DFT results

According to DFT-r2SCAN, the Σ3 (112)[1-10] symmetric tilt grain boundary in bcc W has a nearest-neighbor W-W distance of 2.72 Å.